First-principles data

Task: estimate the DFT-r2SCAN result for Sc2Cr3Si4 (Pnma).
Answer: density 4.52 g/cm³, energy above competing phases 11 meV/atom, cohesive energy 4.65 eV/atom and states at Fermi level 0.41 per eV per atom